DFT results

Task: estimate the HSE06 result for hexagonal CdO(10-10) surface (P63/m, No. 176) (12.3 Å film).
Answer: computed band gap Eg 1.70 eV
As measured, bulk CdO (Fm-3m) has an optical gap of 2.3 eV.